Simulation summary

Crystal; Space group; System; Method; Remark; Result
CuBiOTe; P4/nmm; -; SCAN; -; DOS within ~0.4 eV of EF 0.127 states/eV per atom
H2CdO2; P-3m1; In dopant on a Cd site (In_Cd), ε_biaxial = +1%, strain plane (0001) in the ordered-cell basis, doping level 1/6; PET-OMat-S (machine-learned potential); doubtful: it includes the strain energy of another functional's geometry; energy of substitution -0.14 eV
PtNiGeSi (110); P4mm; d_slab = 4.7 Å; PBEsol; -; DOS within ~0.2 eV of EF 0.311 states/eV per atom
barium tantalum tin oxide (Ba2TaSnO6); P4/mmm; -; PBEsol; -; "cell parameter a 4.143 Å; length of lattice vector c 8.416 Å"